Calculated properties

DFT (PBE) run on manganese ditelluride [Pa-3], biaxially strained by +1.5% in the (110) plane finished: electronic density of states near the Fermi level (within about 0.4 eV) = 0.705 states/eV per atom, spin polarisation in the vicinity of the Fermi level = -19.05 %, largest single-site spin moment (m_max) = 3.409 μ_B, strain energy per atom = 2.549 meV per atom, mean in-plane stress σ∥ (positive = tensile) = 1.296 GPa; vs measured: unstrained MnTe2 (pyrite, Pa-3): ordered moment 5 μB (for Mn)
PBE+rVV10L run on WMoTe4, sheet, +1.2% biaxial strain in its plane finished: VBM depth below vacuum = 4.88 eV
GW (G0W0@LDA) run on CuAlF4 [Cmmm] finished: computed smallest valence-to-conduction band gap at the same k-point = 3.509 eV
DFT (PBE) run on HfZrSi2O8 [I-4m2] finished: formation energy per atom = -3.18 eV/atom